First-principles data

Within LDA, the point defect Ge_P (next to 1 B) in InAlBP3 (space group P3m1, #156) (1 in 27) (remark: doubtful: it includes the strain energy of another functional's geometry) is found to have a substitution energy of 2.03 eV.
The point defect Pt_Pd in PdAuIn2 (space group P4/mmm, #123) (1 in 8) was studied in PBEsol, where its substitution energy equals 0.26 eV.
Within MACE-MPA-0 (machine-learned potential), the point defect Ba_La in LaIn2Sn (space group P4/mmm, #123) (1 in 8) is found to have a substitution energy of 1.01 eV.
Within r2SCAN, the point defect S_Br (3-fold site) in NaIBr3 (space group P-1, #2) (1 in 18) (remark: doubtful: it includes the strain energy of another functional's geometry) is found to have a substitution energy of 1.61 eV.